First-principles data

r2SCAN+rVV10 gives C₁₉H₁₅O₂P (P-1, no. 2) a V/N of 9.8 A^3/atom.